Computed values

Ru6CoNi (No. 200) was studied in SevenNet-l3i5 (machine-learned potential), where its ΔEf equals 0.2 eV atom⁻¹.
Within SevenNet-l3i5 (machine-learned potential), Mn2Mo (C2/m) is found to have a ΔEf of 0.1 eV atom⁻¹.